Computed values

| Compound | Space group | Functional | Remark | Excess enthalpy over a mechanical mixture of Pm-3m BaZrO3 and Pm-3m SrZrO3 [meV/atom] |
|---|---|---|---|---|
| BaSr2Zr3O9 | P-3m1 | PBE | doubtful: the cell and its end members may not have kept one structure | 1.328 |